Simulation summary

[r2SCAN] Heusler Co2MnGa [Fm-3m], (331) surface: E_vac − EF = 4.42 eV
[r2SCAN] tetragonal TiNi6Ga(1 1 3) surface [#123]: E_vac − EF = 4.69 eV
[PBEsol] tetragonal Ag6Zn7(1 1 0) surface [#139]: E_vac − EF = 4.69 eV
[r2SCAN] cubic Mn3CoSi(2 0 1) surface [#198]: E_vac − EF = 4.38 eV